Simulation summary

formula	symmetry	system	theory	result
LaAgAl3	I4mm	(100) surface, 6.6 Å film	DFT-PBE	mean NN distance 2.736 Å; vertical distance between the film's topmost and bottommost nuclei 4.828 Å; shortest interatomic distance d_min 2.466 Å
CoTi	-	(110) thin film, thickness ≈ 12 Å, Ga substituted for the outermost Ti	DFT-PBEsol	mean NN distance 2.426 Å; distance between the outermost atomic planes 10.31 Å; distance from a substituted site to the nearest host atom in the film 2.549 Å